Calculated properties

| Compound | Space group | System | Method | Result |
|---|---|---|---|---|
| LaCe3In2Ge4 | Amm2 | - | PBEsol+SOC | density of states within about 0.4 eV of the Fermi level 2.424 states/eV per atom; largest spin moment on one atom 0.565 μB; largest orbital moment on one atom, in size 0.654 μB; energy of mixing from La2InGe2 and Ce2InGe2 in the P4/mbm structure 3.684 meV/atom |
| K2NaRhF6 | Fm-3m | (110) surface, 11.8 Å film | HISS | calculated band gap 5.4 eV |